Calculated properties

| Compound | Space group | Method | Result |
|---|---|---|---|
| Ta₄NiP | P4/mcc, no. 124 | DFT (r2SCAN) | linear strain along a (%) per 1% increase in volume 0.33; % change in c per 1% change in cell volume 0.35 |
| gadolinium disilicate (Gd₂Si₂O₇) | P2₁/c, no. 14 | DFT (r2SCAN) | average self-force constant of Gd 201 N/m; average self-force constant of Si 747 N/m; average self-force constant of O 295 N/m |